crystal	space group	case	theory	magnetic moment [Bohr magnetons per atom]
Ni2MnGa	I4/mmm	(100) surface, 5.6 Å film	PBE	1.06